Simulation summary

crystal; space group; method; result; expt.
CaO; F-43m; AFQMC; cohesive energy 5.221 eV/atom; CaO (Fm-3m): cohesive energy = 5.46 eV per atom (atomization enthalpy at 298 K, from measured heats, thermochemical cycle)
Li2InGaS4; I-4; RPA@r²SCAN; formation energy -1.2 eV per atom; -
Pt2CuZn; Pmmm; HSE; formation energy -0.5 eV per atom; -
NaO; C2/m; AFQMC; cohesive energy 3.142 eV/atom; -